[DFT (LDA)] SnV2S6 (No. 12), spins ferromagnetic (remark: doubtful: the result may owe much to the strain of another method's geometry): density of states within about 0.4 eV of the Fermi level = 0.611 states/eV per atom
[rVV10] CmPd3 (No. 221), +3% uniaxial strain along [110]: density of states within about 0.4 eV of the Fermi level = 0.529 states/eV per atom, largest spin moment on one atom = 6.629 μB
[DFT (PBEsol)] MgWSe4 (No. 13): density of states within about 0.4 eV of the Fermi level = 0.308 states/eV per atom
[MGGAC] GeW4Se10 (P-3m1): density of states within about 0.4 eV of the Fermi level = 0.403 states/eV per atom